DFT results

monoclinic HfO<sub>2</sub> (No. 14), interstitial hafnium, total magnetization (μB): 0 for q = +4, 1 for q = +3 by DD-r2SCAN + one-dimensional multiphonon theory with HSE06 coupling (remark: an unsure charge correction; from an extrapolated curve; other routes probably dominate; such values missed their lab check badly, and real capture can be far faster) -> direct multiphonon capture cross-section at 300 K (electron capture at charge +4) 1.4e-23 cm²
Fe(acac)3 adsorbed on α-cristobalite SiO2(101) with 4.9 single silanols per nm², adsorbed without dissociation, 0.61/nm² by HSE06-D3//r2SCAN+rVV10 (remark: the same calculation in r2SCAN+rVV10 missed its lab check) -> adsorption energy (negative if bound) -1.54 eV
clean (100) surface of silicon with p(2×2) ordering of buckled dimers, I atom (in I3Ti; bonded to Ti) of reacted TiI4 (split into I3Ti (on Si) and I (on Si)), at a coverage of 0.85/nm² by r2SCAN ΔSCF on r2SCAN+rVV10 geometries (remark: not checked against measurements; other products may be lower) -> initial-state part of the I 3d5/2 shift (relative to I bonded to Ti in gaseous titanium tetraiodide) 0.13 eV
rhombohedral ZnInGaO<sub>4</sub> (No. 160), chromium substitutional on zinc, ordered structure, charge state +2, 2 unpaired electrons, free-carrier scattering neglected, defect concentration 1 × 10²⁰ cm⁻³ by r2SCAN + T-matrix and Boltzmann transport (remark: this method missed its lab check on dopants that give free carriers; the defect's scattering is probably a little low; leaves out scattering by the defect's spin or reorientation; the real, disordered material conducts heat much less well) -> mean phonon-defect scattering rate (0.5 THz) 0.022 ns⁻¹, mean phonon-defect scattering rate (1 THz) 0.38 ns⁻¹, mean phonon-defect scattering rate (1.5 THz) 2.6 ns⁻¹, mean phonon-defect scattering rate (2 THz) 18 ns⁻¹, mean phonon-defect scattering rate (3 THz) 47 ns⁻¹, mean phonon-defect scattering rate (4 THz) 61 ns⁻¹
clean Si(001)-2×1 with a single Ge atom at the nearest non-bonded equivalent surface site, reaction BH3(g) → BH2* + H* (dissociative adsorption) at the two atoms of one dimer (bare Si and bare Si), lateral cell area of 2.36 nm² by r2SCAN+rVV10 -> zero-point correction to the activation barrier (from the adsorbed state) -0.05 eV, zero-point correction to the transition-state energy (relative to the separated reactants) 0.06 eV, zero-point correction to the adsorption energy before reaction 0.10 eV, zero-point correction to the reaction energy (from the separated reactants to the product) 0.07 eV
body-centered cubic Mo, substitutional manganese dopant by GGA-PBEsol (remark: this method missed its lab check) -> isotropic principal value of the elastic dipole (positive if it expands the crystal) -5.9 eV
O2 adsorbed on Ru(0001) precovered with 1.9 chd per nm², 1.59 nm² cell, chd: 1,3-cyclohexadiene by RPBE//rev-vdW-DF2 (remark: the same calculation in rev-vdW-DF2 missed its lab check on clean surfaces; an adsorbed state may be short-lived; only a state on top of the layer, and a chemisorbed one may have been missed) -> adsorption energy (negative if bound) -0.02 eV